r2SCAN meta-GGA predicts that ordered In₀.₄Al₀.₆P₀.₈Sb₀.₂ in R3m, no. 160 (biaxial ε∥ = -1%, (112̄0) plane) has a mean atomic volume of 24 Å^3/atom.